Simulation summary

GaIn<sub>3</sub>Cu<sub>4</sub>O<sub>8</sub> (space group P-3m1), +0.75% biaxial strain parallel to (0001) by PBEsol -> out-of-plane strain normal to (0001) -0.447 %
HfZr2MoB8 (space group Pmmm) by PBEsol -> average volume per atom 9.6 Å3/atom